| Formula | Method | Remark | Dissociation energy D_0 [eV] |
|---|---|---|---|
| gas-phase dissociation SiBr(OMe)⁻ → Si(OMe)⁻ + Br | ωB97M-V//ωB97X-D3(BJ) | not checked against measurements | 4.10 |
| gas-phase dissociation Te(vinyl)⁻ → Te⁻ + C2H3 | ωB97M-V//ωB97X-D3(BJ) | not checked against measurements | 2.64 |
| gas-phase dissociation Ga(OiPr)2⁻ → Ga(OiPr) + OiPr⁻ | ωB97M-V//ωB97X-D3(BJ) | not checked against measurements | 2.14 |
| gas-phase dissociation MoMe(CO)2⁺ → Mo(CO)2⁺ + CH3 | ωB97M-V//ωB97X-D3(BJ) | not checked against measurements | 2.23 |